First-principles data

[r2SCAN+rVV10] a regular Zn-O bond near the interface of amorphous HfO2 on amorphous InGaZnO4, 0.4 Å into the amorphous HfO2 from interface 1, total charge 0, reaction: Zn-O + H2 → Zn-H + H-O (remark: one path at one site in one model; the products have a lower arrangement; not checked against measurements): barrier height for the reverse reaction = 0.37 eV
[r2SCAN+rVV10] a-Ga2O3, one H2 molecule (remark: not checked against measurements; a learned potential made the glass; for the intact gas, which may also react with the glass; in some cells a lower site may be missing): activation energy for diffusion, from the most stable site to the top of the easiest path through the glass (median of 5 cells) = 1.80 eV, ZPVE-corrected diffusion energy barrier (top of the easiest percolation path through the glass, lowest-energy site taken as zero, median over 5 cells) = 1.87 eV
[B2GP-PLYP-D3(BJ)//ωB97X-D3(BJ)] dissociation of an isolated TeO2Cl molecule into TeOCl and O⁻ upon capture of a free electron (remark: not checked against measurements): thermochemical threshold E_th(0 K) = 0.85 eV
[PBEsol on rescaled r2SCAN geometries] PtAl2 (No. 225), interstitial O atom, in equilibrium with H2O and H2 at 1 bar each, compound phases excluded (remark: not checked against measurements; a lower, broken-up form of the interstitial isn't counted): log₁₀ solubility of O (O/host atomic ratio) at 100 °C = -13.4, log₁₀ solubility of O (O/host atomic ratio) at 400 °C = -7.9, log₁₀ solubility of O (O/host atomic ratio) at 800 °C = -5.2
[DFT (PBEsol)] rocksalt ZrN (No. 225), Ga dopant on a Zr site (remark: not checked against measurements): Ω_rel = -2.6 Å3, dE_f/dε for biaxial strain in the (001) plane, tension positive = 71 meV/%, strain derivative of the defect formation energy under uniaxial tension along [100] = 30 meV/%
[PBEsol ΔSCF on HSE06 geometries] Al0.25Ga0.75N/GaN(0001) with the Al0.25Ga0.75N coherently strained to the substrate, N atom (bonded to 1 H at 1.00 Å and 3 Ga at 1.95 Å; bonded to the added H; 6.4 Å into the GaN from the interface at the N face (000-1) of GaN) at interstitial H (charge +1; 5.4 Å into the GaN from the interface at the N face (000-1) of GaN) in a stack (remark: atoms' shifts narrowly missed their lab check; one small model of the interface; the alloy is an ordered stand-in): N 1s XPS chemical shift relative to the average binding energy inside defect-free GaN = 1.08 eV, initial-state contribution to the N 1s core-level shift relative to the mean line position inside defect-free GaN = 0.71 eV, N 1s final-state shift vs. the average peak position in the interior of the pristine GaN = 0.37 eV
[DFT (r2SCAN)] Al (No. 225), S_Al at the unstable stacking fault along the 1/6[11-2] slip path on (111): distance between sulfur and its closest atom, for S on the site nearest the fault plane = 2.313 angstrom, shortest bond length of S in the bulk-like region away from the fault = 2.388 angstrom, V_rel (far from the fault) = 6.6 Å3
[DFT (r2SCAN)] amorphous In-Ga-O with In:Ga = 1:5, O atom (bonded to 1 In and 2 Ga at 1.85 to 2.13 Å) (the 3rd highest in coupling of 3 such), defect-free quenched configuration #2 (remark: such values missed their lab check; a learned potential made the glass): ¹⁷O NMR quadrupolar coupling parameter C_Q = 5.45 MHz, EFG tensor asymmetry = 0.77
[DD-PBE0 on r2SCAN geometries] an extra Ca atom in amorphous sp²-bonded BN, mean over cells' lowest sites (remark: not checked against measurements; the glass is a bond-switching model; the guest binds to a flaw of the glass in some cells; this method may prefer other sites; a charge between them is left out, as it didn't stay on the guest): (0/2+) thermodynamic transition level above the valence band edge = 1.96 eV
[harmonic transition-state theory on rev-vdW-DF2] the reaction Ir(MeCp)(chd)* + H* → Ir(chd)* + MeCpH* on Ir(111), MeCpH: 1-methylcyclopentadiene, chd: 1,3-cyclohexadiene (remark: this method missed its lab check on barriers; only an estimate, as no saddle converged): common logarithm of the rate constant of the forward reaction in s⁻¹ per site, at 200 °C and unit coverages = 2.8, common logarithm of the rate constant of the forward reaction in s⁻¹ per site, at 300 °C and unit coverages = 4.5, common logarithm of the rate constant of the forward reaction in s⁻¹ per site, at 400 °C and unit coverages = 5.7, log₁₀(k_−1/s⁻¹), reverse step, per site with θ = 1 for each reacting adsorbate, T = 300 °C = -16.7
[ωB97M-V with measured sublimation enthalpies] reaction MoH2Cp2(g) + 10 HCOOH(g) → Mo(s) + 20 CO(g) + 16 H2(g) (remark: this method missed its lab check): enthalpy of reaction at 298 K = 14.19 eV
[r2SCAN+rVV10//rev-vdW-DF2] decomposition of adsorbed CHNH to adsorbed CH and adsorbed NH on the Ru(10-11) surface (remark: the same calculation in rev-vdW-DF2 missed its lab check): E_TS − E_IS, with the adsorbed reactant as initial state = 0.98 eV